Simulation summary

zircon (ZrSiO4), Y–H complex (Y_Zr–H_i), charge 0, atom: Y with 8 O at 2.20 to 2.52 Å, part of the defect | r²SCAN ΔSCF (remark: such values missed their lab check, which had only other elements) | Y 3d BE shift referenced to the yttrium-on-zirconium defect with charge -1 0.48 eV | Y 3d BE shift due to initial-state effects, relative to the Y-on-Zr defect at q = -1 0.47 eV | core-hole screening contribution to the Y 3d binding-energy shift with respect to substitutional Y_Zr with charge -1 0.01 eV
sapphire (Al2O3), Ge–Y complex (Ge_Al–Y_Al), charge +1, atom: Y with 9 O at 2.05 to 2.99 Å, part of the defect | r²SCAN ΔSCF (remark: such values missed their lab check, which had only other elements) | Y 3d BE shift referenced to the yttrium-on-aluminum defect with charge 0 0.54 eV | Y 3d BE shift due to initial-state effects, relative to the Y-on-Al defect at q = 0 0.58 eV | core-hole screening contribution to the Y 3d binding-energy shift with respect to substitutional Y_Al with charge 0 -0.04 eV
hexagonal La2O3 (P-3m1), F on O's site next to Y on La's site, charge +1, on the O site with 6 La at 2.73 Å, atom: Y with 6 O at 2.20 to 2.58 Å and 1 F at 2.86 Å, part of the defect | HSE06 ΔSCF on r²SCAN geometries (remark: such values missed their lab check, which had only other elements) | Y 3d BE shift referenced to the yttrium-on-lanthanum defect with charge 0 0.11 eV
cubic Y2O3 (Ia-3, No. 206), oxygen–yttrium divacancy (Vac_O–Vac_Y), charge -3, on the Y site with 6 O at 2.28 Å, atom: Y with 5 O at 2.21 to 2.42 Å, 2.3 Å from the defect | r²SCAN ΔSCF (remark: such values missed their lab check, which had only other elements) | Y 3d BE shift referenced to the same crystallographic site in the pristine host -1.56 eV | Y 3d core-level binding energy shift relative to the average over Y sites in the perfect crystal -1.59 eV | Y 3d BE shift due to initial-state effects, relative to the same lattice site in the pristine bulk -0.92 eV | screening contribution to the Y 3d binding-energy shift with respect to the corresponding site in the pristine crystal -0.64 eV
monoclinic HfO2, Lu–Y complex (Lu_Hf–Y_Hf), charge 0, atom: Y with 7 O at 2.16 to 3.02 Å, part of the defect | r²SCAN ΔSCF (remark: such values missed their lab check, which had only other elements) | Y 3d BE shift referenced to the yttrium-on-hafnium defect with charge -1 0.53 eV | Y 3d BE shift due to initial-state effects, relative to the Y-on-Hf defect at q = -1 0.56 eV | core-hole screening contribution to the Y 3d binding-energy shift with respect to substitutional Y_Hf with charge -1 -0.03 eV
α-SnO (P4/nmm, No. 129), Y–Y complex (Y_Sn–Y_Sn), charge 0, atom: Y with 5 O at 2.10 to 2.26 Å, part of the defect | HSE06 ΔSCF on r²SCAN geometries (remark: such values missed their lab check, which had only other elements) | Y 3d BE shift referenced to the yttrium-on-tin defect with charge +1 -0.96 eV
alpha-quartz GeO2 (P3121, No. 152), Al–Y complex (Al_Ge–Y_Ge), charge 0, atom: Y with 7 O at 2.05 to 2.64 Å, part of the defect | PBEsol ΔSCF on r²SCAN geometries (remark: such values missed their lab check, which had only other elements) | Y 3d BE shift referenced to the yttrium-on-germanium defect with charge -1 1.42 eV
m-ZrO2, Ti–Y complex (Ti_Zr–Y_Zr), charge -1, atom: Y with 7 O at 2.17 to 2.36 Å, part of the defect | r²SCAN ΔSCF (remark: such values missed their lab check, which had only other elements) | Y 3d BE shift referenced to the yttrium-on-zirconium defect with charge -1 0.20 eV | Y 3d BE shift due to initial-state effects, relative to the Y-on-Zr defect at q = -1 0.21 eV | core-hole screening contribution to the Y 3d binding-energy shift with respect to substitutional Y_Zr with charge -1 -0.01 eV